{"formula": "CaGa2", "sg": "P6_3/mmc", "case": "(0001) in-plane biaxial strain of -1%", "xc": "r2SCAN", "remark": "without LO-TO splitting", "top optical phonon [cm-1]": 241}